With LAK on r2SCAN geometries, we obtain for a Zn atom (bonded to 3 O; to 4 O without the defect; 2.38 Å from the defect) at interstitial H (charge -1; as a hydroxyl; nearest metals Zn at 2.2 Å, Zn at 2.4 Å, Ga at 2.4 Å, Zn at 2.7 Å and Zn at 2.8 Å) in amorphous In-Ga-Zn oxide (In:Ga:Zn = 1:3:6) (remark: such values missed their lab check; a learned potential made the glass; metals trap two of the electrons, and in HSE06 such forms are almost never as stable as charge +1; includes a lasting rearrangement of the glass) a QCC C_Q for Zn-67 of 20.6 MHz. With optB88-vdW//rev-vdW-DF2, we obtain for the reaction NiO(iPr-dad)* → NiO* + iPr-dad* on Ni(111) (iPr-dad: 1,4-diisopropyl-1,4-diazabutadiene) (remark: this method puts whole depositions too far uphill) a reaction energy with each species adsorbed separately of 0.91 eV.